Simulation summary

| crystal | space group | system | theory | remark | result |
|---|---|---|---|---|---|
| TiVMo2O6 | R3 | Hf-on-Ti substitution, substituted fraction x = 1/4 | r²SCAN+rVV10 | doubtful | net spin magnetisation per cell 5.999 μ_B; largest on-site spin moment 1.882 μ_B |
| SrPbSe2 | R-3m | neutral interstitial O atom, 28-atom cell, chemical potentials of the pure elements | r²SCAN | - | energy of formation -0.98 eV |
| Sr2PdNi3Sn4 | P-4m2 | neutral Sr vacancy, 30-atom cell, from the pure elements | r²SCAN | - | energy of formation 3.53 eV |
| Zr2VFe3 (10-10) surface | P63/mmc | 4.3-Å-thick slab | GGA-PBEsol | doubtful | average DOS within approximately ±0.2 eV of the Fermi level 1.588 states/eV per atom; spin polarization near the Fermi level -16.26 %; largest on-site spin moment 2.066 μ_B |
| NaPbIrH6 | F-43m | - | GGA-PBEsol | - | V/N 11.1 Å³ per atom |
| Zr3SiO | Cmcm | - | GGA-PBEsol | - | E_form -1.62 eV per atom |
| ordered BeGeP0.5As1.5 | C2 | Sn-on-Ge substitution, substituted fraction x = 1/8 | HSE | - | computed widest band gap in the vicinity of the Fermi level 1.378 eV; computed ε(lowest unoccupied) − ε(highest occupied) 1.378 eV |
| Cd2GeAs4 | Pnma | Li-on-Cd substitution, substituted fraction x = 1/8 | GGA-PBEsol | - | ΔE_sub -0.57 eV |
| ordered NbPd2In0.5Ga0.5 | Pmmm | Zn-on-Pd substitution, substituted fraction x = 1/16 | HSE12s | - | average DOS within approximately ±0.4 eV of the Fermi level 0.527 states/eV per atom |
| ordered Ir2Si0.25Ge0.75 | Pm | - | MACE-MPA-0 (machine-learned potential) | - | E_form -0.19 eV per atom |
| Ta2NbSb | P42/mmc | neutral Nb-on-Ta antisite, cell size N_atoms = 32 | GGA-PBEsol | - | average DOS within approximately ±0.4 eV of the Fermi level 0.578 states/eV per atom |
| BaPtAl6 | P4/mmm | neutral Al vacancy (5-fold site), 32-atom cell, from the pure elements | HSE | doubtful: it includes the strain energy of another functional's geometry | energy of formation 1.45 eV |